DFT results

Crystal	Symmetry	System	Functional	Result
LaN2V	P3121	(10-10) face, 6.4 Å thick	DFT (LDA)	magnetization M 0.17 μB/atom
La2Pt4GeSi3	P-4m2	neutral Pt-on-Si antisite (5-fold site), 30-atom cell	HISS	average DOS within approximately ±0.4 eV of the Fermi level 0.345 states/eV per atom